2H-molybdenum disulfide [P63/mmc], S-site Cl
functional: r²SCAN+rVV10 with HSE06 band edges
PL band width W(300 K) for hole capture by the 0 state: 0.24 eV

palladium selenite [P21/m], O-site C, site 2e at 0.29 0.25 0.94
functional: r²SCAN+rVV10 with HSE06 band edges
remark: further charges may be stable
PL band width W(300 K) for hole capture by the -1 state: 0.41 eV

LaBiCu2O2Se2 [P4mm], Cu-site Ni
functional: r²SCAN with HSE06 band edges
PL band width W(300 K) for hole capture by the 0 state: 0.28 eV

brannerite-type magnesium metavanadate, vacant O site, site 4i at 0.35 0 0.89
functional: r²SCAN with HSE06 band edges
remark: further charges may be stable
PL band width W(300 K) for hole capture by the +1 state: 0.57 eV

columbite magnesium niobate, Mg-site Pm
functional: r²SCAN with HSE06 band edges
remark: further charges may be stable
PL band width W(300 K) for hole capture by the 0 state: 0.64 eV

wurtzite ZnSe [P63mc], interstitial Se
functional: r²SCAN with HSE06 band edges
emission FWHM at room temperature for electron capture in charge state +1: 0.30 eV

Li4WO5 [P-1], vacant Li site, site 1f at 0.5 0 0.5
functional: r²SCAN with HSE06 band edges
emission FWHM at room temperature for electron capture in charge state 0: 0.80 eV

TiGe2O6 [C2/c], Ti-site Al
functional: r²SCAN with HSE06 band edges
emission FWHM at room temperature for electron capture in charge state 0: 0.72 eV

SrSnSi3O9 [P-6c2], O vacancy, site 6k at 0.42 0.29 0.25
functional: r²SCAN with HSE06 band edges
remark: further charges may be stable
PL band width W(300 K) for hole capture by the +1 state: 0.90 eV

CsCdAsSe3 [P21/c], F on Se's site, site 4e at 0.21 0.11 0.47
functional: r²SCAN+rVV10 with HSE06 band edges
remark: further charges may be stable
PL band width W(300 K) for hole capture by the -1 state: 0.45 eV

monoclinic zirconia [P21/c], Zr-site Ag
functional: DD-RSH-CAM
PL band width W(300 K) for hole capture by the -3 state: 0.69 eV

anatase titanium dioxide, O-site Br
functional: DD-RSH-CAM
remark: further charges may be stable
PL band width W(300 K) for hole capture by the 0 state: 0.72 eV

BaP8 [P-1], P-site Si, site 2i at 0.1 0.73 0.96
functional: r²SCAN with HSE06 band edges
emission FWHM at room temperature for electron capture in charge state 0: 0.27 eV

LiCaYBr6 [P-31c], antisite Ca on the Y sublattice
functional: r²SCAN+rVV10 with HSE06 band edges
remark: further charges may be stable
emission FWHM at room temperature for electron capture in charge state 0: 0.64 eV

Ba2YAlSe5 [P-1], vacant Ba site, site 2i at 0.13 0.48 0.29
functional: r²SCAN+rVV10 with HSE06 band edges
remark: further charges may be stable
emission FWHM at room temperature for electron capture in charge state -1: 0.41 eV

YSbS3 [P21/m], Sb-site Sn
functional: r²SCAN+rVV10 with HSE06 band edges
emission FWHM at room temperature for electron capture in charge state 0: 0.35 eV